| compound | symmetry | case | theory | remark | ω_max(Γ) [cm⁻¹] |
|---|---|---|---|---|---|
| orthorhombic Zr2GeO6 | Immm, orthorhombic | - | rigid-ion Morse (force field) | without LO-TO splitting | 886 |
| ZrHf2SSe5 | P3m1 | -0.5% uniaxial strain along [0001] | rVV10 | without LO-TO splitting | 287 |